{"formula": "monoclinic Zr₂Nb₃Ga₄", "sg": "P2₁/c", "xc": "r²SCAN", "mean Bader charge (Zr) [e]": 1.40, "mean Bader charge (Nb) [e]": 0.64, "mean Bader charge (Ga) [e]": -1.18}
{"formula": "monoclinic Mg₄GeS₆", "sg": "Cc", "xc": "r²SCAN", "mean Bader charge (Mg) [e]": 1.69, "mean Bader charge (Ge) [e]": 1.44, "mean Bader charge (S) [e]": -1.37}
{"formula": "Sr5P3F", "sg": "P63/mcm", "xc": "r²SCAN+rVV10", "mean Bader charge (Sr) [e]": 1.40, "mean Bader charge (P) [e]": -2.03, "mean Bader charge (F) [e]": -0.91}
{"formula": "orthorhombic FrHgPo", "sg": "Immm", "xc": "r²SCAN+rVV10", "mean Bader charge (Fr) [e]": 0.75, "mean Bader charge (Hg) [e]": -0.10, "mean Bader charge (Po) [e]": -0.65}
{"formula": "rhombohedral NiIn₂TiO₆", "sg": "R3", "xc": "r²SCAN+U", "mean Bader charge (Ni) [e]": 1.35, "mean Bader charge (In) [e]": 1.97, "mean Bader charge (Ti) [e]": 2.38, "mean Bader charge (O) [e]": -1.28}
{"formula": "columbite TiO₂", "xc": "r²SCAN", "mean Bader charge (Ti) [e]": 2.37, "mean Bader charge (O) [e]": -1.18}
{"formula": "monoclinic La₆IrPt₅", "sg": "C2/m", "xc": "r²SCAN", "mean Bader charge (La) [e]": 1.54, "mean Bader charge (Ir) [e]": -1.73, "mean Bader charge (Pt) [e]": -1.50}
{"formula": "tetragonal CaPt₇Bi₂P₂", "sg": "I4/mmm", "xc": "r²SCAN", "mean Bader charge (Ca) [e]": 1.35, "mean Bader charge (Pt) [e]": -0.48, "mean Bader charge (Bi) [e]": 0.67, "mean Bader charge (P) [e]": 0.34}